DFT results

Calculations on Cs3KCa2F9 (cesium potassium calcium fluoride) [P-3m1] with r²SCAN yield a calculated band gap of 0.00 eV. Measurements on H2 (solid, P63/mmc) find an optical gap of 11.1 eV (solid hydrogen, absorption edge, approximate). With HSE, we obtain for H [P6_3/mmc] a calculated band gap of 10.21 eV. With r²SCAN, we obtain for PaKTeO6 [P-31c] a calculated band gap of 3.40 eV. With r2SCAN+U, we obtain for AgBiCuO4 (silver bismuth copper oxide) [Imma] a calculated band gap of 0.00 eV. With r2SCAN+rVV10, we obtain for AuPuBr6 [C2/m] a calculated band gap of 0.33 eV. With r²SCAN, we obtain for Li5Cr2N5 [P-1] a calculated band gap of 0.00 eV. With HSE, we obtain for SrH4P2O4 [C2/c] a calculated band gap of 7.02 eV. With HSE, we obtain for Cs3PrY2Se6 [C2/m] (remark: 4f levels left out) a calculated band gap of 2.61 eV. With r2SCAN+rVV10, we obtain for AcInTe2 (actinium indium telluride) [R-3m] a calculated band gap of 0.78 eV. Calculations on Mg3HgSe4 (magnesium mercury selenide) [P-43m] with HSE yield a calculated band gap of 2.33 eV. With r2SCAN+rVV10, we obtain for Fr2O2 [Immm] a calculated band gap of 1.52 eV. Calculations on Na2HPO3 [P21/c] with HSE yield a calculated band gap of 7.60 eV. Calculations on Cs2Pb2S3 (cesium lead sulfide) [P2_1/c] with HSE yield a calculated band gap of 1.65 eV. Calculations on Ca3Fe6Sn2O16 (calcium iron tin oxide) [Pm] with HSE yield a calculated band gap of 2.50 eV. Calculations on InClF2 [P42/mnm] with HSE yield a calculated band gap of 4.29 eV. With r2SCAN+rVV10, we obtain for RaIn2Te4 (radium indium telluride) [I422] a calculated band gap of 1.22 eV.